Computed values

When (C4H4N2)(C2Cl2) (No. 47) is calculated with r2SCAN+D4, the E_f is 0.2 eV per atom.
We ran PBE on InPS4 (No. 82) and found that its E_f is -0.4 eV per atom.
We ran PBE on spinel ZnAl2Se4 and found that its E_f is -0.8 eV per atom.
We ran r2SCAN on NaCuTiS3 (Pnma) and found that its E_f is -1.2 eV per atom.
We ran r2SCAN+U+rVV10 on TiVMo2O6 (No. 146) and found that its E_f is -2.4 eV per atom.
When W2Pt4Sb (No. 123) is calculated with r2SCAN, the E_f is -0.3 eV per atom.
We ran r2SCAN+U on FeSbO4 (No. 14) and found that its E_f is -1.7 eV per atom.
We ran r2SCAN on LiSr2IO6 (No. 12) and found that its E_f is -2.0 eV per atom.
In the lab, K2GeF6 (P-3m1) shows a formation enthalpy of -2603 kJ/mol (298 K). We ran PBE on K2GeF6 (No. 164) and found that its E_f is -2.7 eV per atom.
When Na2FeO4 (phase not stated) is measured, the formation enthalpy is -251 kcal/mol. When Na2FeO4 (No. 227) is calculated with r2SCAN, the E_f is -1.4 eV per atom.
When Mn2H3 (P-3m1) is calculated with r2SCAN, the E_f is 0.0 eV per atom.
When Cs2LuAgC6 (No. 44) is calculated with r2SCAN, the E_f is 0.3 eV per atom.
When LaTa3O9 (No. 164) is calculated with r2SCAN, the E_f is -3.3 eV per atom.
When TlCuBr2 (No. 122) is calculated with r2SCAN+rVV10, the E_f is -0.6 eV per atom.
We ran r2SCAN on ZrCo4Cu (No. 216) and found that its E_f is -0.1 eV per atom.
When B2H6 (No. 14) is calculated with r2SCAN+D4, the E_f is 0.0 eV per atom.